Calculated properties

Ca on Ga's site in β-Ga2O3 (C2/m) (octahedral Ga site, charge -1) was studied in r2SCAN meta-GGA, where its d(Ca–O) to the closest O atom equals 2.16 angstrom, its k_stretch(Ca–O) for the nearest O equals 7.3 eV/Å², its calcium–oxygen separation for the 2nd to 3rd closest neighbouring oxygen atoms equals 2.21 angstrom, its bond-stretching force constant between calcium and each of its 2nd to 3rd closest oxygen atoms equals 6.1 eV/Å², its 4th shortest Ca–O interatomic distance equals 2.28 angstrom and its spring constant along the line from calcium to the 4th closest oxygen atom equals 4.3 eV/Å².
Ca on Zn's site in ZnInGaO4 (R3m) (ordered model, neutral) was studied in HSE06 hybrid DFT (remark: its small supercell probably lowers the symmetry), where its d(Ca–O) to the closest O atom equals 2.16 angstrom, its k_stretch(Ca–O) for the nearest O equals 7.0 eV/Å², its calcium–oxygen separation for the 2nd through 4th closest neighboring oxygen atoms equals 2.19 angstrom, its bond-stretching force constant between calcium and each of its 2nd to 4th closest oxygen atoms equals 6.5 eV/Å², its 5th shortest Ca–O interatomic distance equals 2.43 angstrom and its spring constant along the line from calcium to the 5th closest oxygen atom equals 1.1 eV/Å².